near-interface N dangling bond with mixed back bonds (two Si, one Ga) for Si3N4 on polar-oriented GaN, 1.3 Å into the amorphous Si3N4 from interface 1, the Ga face, (0001), of GaN against Si3N4, total charge 0, reaction: N-H + H′2 → N-H′ + HH′ by HISS (remark: one path at one site in one model; an end point may not be fully relaxed; the path dips below its end; not checked against measurements) → final-state energy relative to the isolated neutral passivated site and gas-phase H2 1.27 eV